At the HISS + one-dimensional multiphonon theory with HSE06 coupling level, the P(C)-v(C) complex in 4H-SiC (C h site and C k site, spin polarization 1 μB at q=+2, 0 μB at q=+1, metastable atomic arrangement at q=+2) (remark: from an extrapolated curve; other routes probably dominate; such values missed their lab check badly, and real capture can be far faster) shows a direct NMP electron capture cross section, 300 K, charge state +2 of 1.9e-23 cm².
According to r2SCAN, diffusion of the pair of substitutional Ta and a vacancy on Si sites along the (211) twin boundary in C11b MoSi2 (remark: not checked against measurements; may be too low, as the bulk's cell is small) has a segregation energy of the defect from the MoSi2 lattice interior (negative = trapped at the boundary) of -3.00 eV.
According to LAK on r2SCAN geometries, an H on metal at an O vacancy holding one H (charge +1) in a-In–Ga–Zn–O with cation ratio In:Ga:Zn = 3:2:1 (remark: such values missed their lab check, which had only other elements; a learned potential made the glass; some sites include a lasting rearrangement of the glass) has a mean magnitude of the ²H quadrupolar coupling constant C_Q over 25 sites of 0.057 MHz, a lowest absolute value of C_Q(²H) across 25 sites of 0.021 MHz, a ²H nuclear quadrupole coupling constant C_Q (absolute value, maximum over 25 sites) of 0.093 MHz, a 1σ scatter of absolute ²H C_Q values over 25 sites of 0.020 MHz, an average absolute quadrupolar coupling constant C_Q of H-2, 3 sites bonded to 1 Ga and 1 Zn of 0.082 MHz and a ⟨abs(C_Q)⟩ of ²H over 7 sites bonded to 2 In of 0.044 MHz.
According to PBEsol on r2SCAN geometries, vacancy-mediated magnesium diffusion in Re (space group P6_3/mmc) (Re-site substitutional–vacancy pair, vacancy also on the Re site) (remark: the same calculation in r2SCAN missed its lab check on differences between solutes) has a Q with thermal equilibrium vacancies of 5.00 eV and a Q at fixed vacancy concentration of 1.50 eV.
According to r2SCAN on r2SCAN+rVV10 geometries, 2H-MoSe2 (space group P63/mmc) with Cl replacing 1% of the Se atoms (3.2×10²⁰ cm⁻³) (bulk layered host, neutral dopants in periodic supercell geometry, lattice held at undoped r2SCAN+rVV10 values, site sym. 3m, w/o SOC) (remark: not checked against measurements; another form is close in energy, and other methods may prefer it; the sampled k-points may miss some valleys) has a penetration of the Fermi level into the conduction band of the impurity-free host with as many electrons in a uniform positive background of 0.083 eV.
According to HSE06, a regular Si-Si bond decorated with 2 Cl near the Si(001)/nitrided SiO2 interface (1.2 Å deep in Si, measured from interface 1) (remark: one site in one model; this method missed its lab check) has an A_iso(29Si) of the atom with the highest spin population, q = -1 of -138.0 MHz.
At the harmonic transition-state theory on r2SCAN+rVV10//rev-vdW-DF2 level, AlH(CH3)2* dissociation to AlH(CH3)* and CH3* on the Al-terminated RuAl(100) surface at a precoverage of 13.0 F nm⁻² (1.07 nm² surface supercell) (remark: the same calculation in rev-vdW-DF2 missed its lab check on clean surfaces' barriers; the barrier may be too high, as the path starts above the reactants' lowest state; the saddle has no imaginary mode on a rigid slab; the surface itself rearranges; the layer rearranges into a higher form than its reference, and a lower one may exist; any barrier to entering the layer is left out; the saddle is mainly another motion than the bond's breaking) shows a log10 of the reactive sticking coefficient at 300 °C, neglecting site blocking by the layer of -0.8.
According to r2SCAN, diffusion of the pair of substitutional Mg and a vacancy on Si sites along the (131) twin boundary in C54 TiSi2 (cell setting with a < b < c) (remark: not checked against measurements) has a segregation energy of the defect from the TiSi2 lattice interior (negative = trapped at the boundary) of -1.77 eV.
At the r2SCAN ΔSCF level, the As(N)-Ge(Ga) complex in GaN (charge +1, atom: N with 1 Ge at 1.88 Å and 3 Ga at 1.96 to 2.00 Å, 1.9 Å from the defect) (remark: such values missed their lab check) shows an EB(N 1s) − EB(N 1s, perfect crystal) of 0.87 eV, an initial-state contribution to the N 1s core-level shift relative to the perfect crystal of 0.95 eV and a core-hole screening component of the nitrogen 1s XPS chemical shift vs. the defect-free crystal of -0.08 eV.
According to r2SCAN ΔSCF, the Si(Al)-Y(Al) complex in corundum (Al2O3) (charge -1, atom: Si with 3 O at 1.76 Å, part of the defect) (remark: such values missed their lab check; the frozen core may make Si's shifts 10 to 20% too large) has a Si 2p BE shift referenced to the silicon-on-aluminum defect with charge +1 of -3.90 eV, an initial-state contribution to the Si 2p core-level shift relative to substitutional Si on the Al site in charge state +1 of -3.82 eV and a final-state relaxation contribution to the Si 2p BE shift (reference: Si on the Al sublattice at charge +1) of -0.08 eV.
At the r2SCAN level, grain-boundary diffusion of Re in the Σ9 (114)[1-10] symmetric tilt boundary of bcc Mo (remark: this method missed its lab check) shows an excess energy of Re on a substitutional site over the most favorable Re configuration there of 0.00 eV and an energy of interstitial or interstitialcy Re above the most favourable Re configuration there of 1.60 eV.
According to HSE06 on r2SCAN geometries, a Zn atom (neighbours O at 1.94, 2.01, 2.04 and 2.07 Å; nearest metal Zn at 2.89 Å; 5.28 Å from the defect) at an O vacancy (charge +1; the missing O was bonded to 2 Ga and 1 Zn; nearest metals Ga at 1.9 Å, Zn at 2.3 Å, Ga at 2.4 Å, Zn at 3.1 Å and Ga at 3.5 Å) in amorphous In-Ga-Zn oxide (In:Ga:Zn = 1:1:2) (remark: a learned potential made the glass; this form is never the stable one in HSE06) has a s-like net spin within the atom's PAW radius of 0.005 electrons, an on-site p spin magnetisation within the PAW radius of 0.004 electrons and a d-projected spin population within the atomic PAW sphere of 0.001 electrons.
At the r2SCAN+rVV10 level, a N(i) center in Ge4Se3S (space group P-1) (alloy with ordered site occupancies) shows a Q_Bader(N), q = -1 of -1.59 e and a Q_Bader(N), q = -3 of -1.60 e.
According to rev-vdW-DF2, HfH(NH2)CpCl adsorbed on Hf/N-terminated HfN(100) has a net charge of the adsorbed species by Bader analysis of -0.76 e, a work function change upon adsorption at one adsorbate per 1.03 nm² of 0.09 eV and a highest harmonic wavenumber of the adsorbate of 3442 cm-1.
At the BEEF-vdW on rev-vdW-DF2 geometries level, an ordered monolayer of the thiol C7H8S (R-SH → RS* + H*, R = benzyl, H* on a surface anion) on bare anatase TiO2(101) (3.45 molecules per nm², 2 per cell) (remark: this kind of calculation missed its lab check; such changes were mostly too negative; protons moved, so the layer isn't quite the equation's product) shows a work function change upon coating (vacuum level shift, no band bending) of -1.48 eV.
At the HISS level, an O vacancy in amorphous In-Si oxide (In:Si = 14:1) (remark: a learned potential made the glass; not checked against measurements; leaves out sites that trap nothing; some of its traps are shallow in r2SCAN, and may ionise in a larger cell) shows a spread (1σ) of the +2/0 defect transition level over sites of 0.51 eV, a σ of ε(+2/0) over sites, after any downhill hop at each charge of 0.36 eV and a σ of ε(+2/0) over sites, both charges on the same site of 0.32 eV.
According to r2SCAN+rVV10, the band of the Si-H stretch of SiH bonded to three Si (3 modes per cell) beside the reacting site before the step SiHCl3(g) → SiHCl2* + Cl* (at two bonded surface atoms (bare Si and bare Si)) on H/Si(110) (H-capped everywhere but the reacting site) (1.3 nm² supercell) has a lower end of the band's harmonic frequency range of 2134 cm-1 and a harmonic frequency ω of the band's highest-frequency mode of 2157 cm-1.
According to r2SCAN, a Zn atom (bonded to 4 O; 3.03 Å from the defect) at an O vacancy holding one H (charge -1; as H on metal; the missing O was bonded to 1 In and 3 Zn; nearest metals Zn at 1.9 Å, Zn at 2.1 Å, Zn at 2.1 Å, In at 2.2 Å and Zn at 3.1 Å) in amorphous InZnO_x (In/Zn = 1/3) (remark: not checked against measurements; a learned potential made the glass; it may ionize in a larger cell; metals trap two of the electrons, and in HSE06 such forms are almost never as stable as charge +1; without the cell's charged background, about 0.2 eV higher per unit of positive charge; with the core hole its sign may differ) has an initial-state Zn 1s binding energy relative to the average for zinc in the defect-free film of 0.36 eV and a Zn 1s BE shift (initial state only, same atom, defective minus pristine) of 0.27 eV.
At the PBE0-D3(BJ)//ωB97X-D3(BJ) level, the gas-phase dissociation Zr(NMe2)3(O2CH) → Zr(NMe2)2(O2CH) + NMe2 (remark: not checked against measurements) shows a bond dissociation energy at 0 K of 3.63 eV.
According to transition-state theory on r2SCAN+rVV10, a single Bi adatom at a close-packed step of Al(100) (remark: this method missed its lab check on barriers) has a hopping rate per path along the step edge, at its foot, at 25 °C of 730000 s⁻¹, a hopping rate per path along the step edge, at its foot, at 100 °C of 1.4e+07 s⁻¹, a hopping rate per path along the step edge, at its foot, at 250 °C of 3.9e+08 s⁻¹ and a hopping rate per path along the step edge, at its foot, at 400 °C of 2.5e+09 s⁻¹.
According to RPBE ΔSCF on r2SCAN+rVV10 geometries, a Hf atom (bonded to O and 11 C, and to O of the surface) of intact adsorbed Hf(MeCp)2Me(OMe) on Ru(0001) with one hcp-bound O atom per four top-layer Ru atoms (2×2 periodicity) (adsorbed at an areal density of 0.57/nm²) (remark: not checked against measurements; at best metastable, as a reacted form is lower; less sure for a transition metal in a compound) has a core-level Hf 4f7/2 binding-energy shift (relative to Hf bonded to O and 11 C in gaseous Hf(MeCp)2Me(OMe), after adding the adsorbate-free surface's work function) of 0.17 eV.
At the r2SCAN+rVV10 level, the reaction H2O(g) → OH* + H* (dissociative adsorption) at two neighbouring top atoms (bare C and bare C) on otherwise H-covered diamond(111) (0.88 nm² cell) shows an O–C distance for the bond formed in the reaction, in the product of 1.44 angstrom and a H–C distance for the bond formed in the reaction, in the product of 1.10 angstrom.
At the HSE06 on r2SCAN+rVV10 geometries level, antipolar orthorhombic (Pbca) ZrO2 with Y on 3.12% of the cation sites and V on 3.12% of the cation sites (stress-free, one quasi-random Zr30YVO64 cell) (remark: not checked against measurements) shows a HOMO offset relative to the polar orthorhombic Pca2_1 phase, with levels aligned at the anions of -0.14 eV and a conduction band minimum relative to that of the polar Pca21 phase (aligned at the anions) of -0.20 eV.
According to r2SCAN, defect-free fcc Cu (smallest cell, too small to slip, elongated along the normal to (513) at 0 K without lateral cell relaxation or shear, tensile stress counted positive) has an axial stress at an applied strain of 18% of 20.6 GPa, an axial stress at an applied strain of 21% of 21.6 GPa, an axial stress at an applied strain of 24% of 22.1 GPa, an axial stress at an applied strain of 27% of 22.4 GPa, an axial stress at an applied strain of 30% of 22.4 GPa and an axial stress at an applied strain of 30.75% of 22.3 GPa.